Calculated properties

Crystal & System & Theory & Remark & Infrared intensity (per cell, field normal to the surface) [km/mol] \\
\hline
Q³ α-cristobalite SiO2(101) surface (4.9 SiOH nm⁻²) & band of the rock of CH3 bonded to N (mixed with the antisymmetric deformation of CH3 bonded to N; the highest in wavenumber of 3 such; 3 modes per cell) at the reacting site after the step O-H* + HfCp(NMe2)3 → O-Hf(NMe2)3* + CpH, simulation cell of 1.6 nm² & rev-vdW-DF2 & not checked against measurements; the product may have lower forms & 16 \\